First-principles data

## SnGe4Si (P3m1), Bi on the Ge site (Bi_Ge) (next to 1 Si and 3 Sn), 1 out of 16
r²SCAN results
lattice parameter a: 4.145 Å
lattice parameter c: 10.14 Å
doped-site bond distance d_avg, averaged over the 4 nearest neighbours: 2.780 Å
relative change in volume per atom: 3.734 %

## BaAg5Ga2 (Immm)
GGA-PBEsol results
atomic volume: 21 Å³/atom

## MnFeAl2 (Fm-3m)
DFT-LDA results
remark: doubtful: it includes the strain energy of another functional's geometry
ΔEf: -0.3 eV atom⁻¹

## ferroelectric lithium metaniobate, Zn on the Li site (Zn_Li), 1 out of 8
r²SCAN results
remark: doubtful
net spin magnetic moment per cell: 0.311 μB
maximum site-projected spin moment: 0.041 μB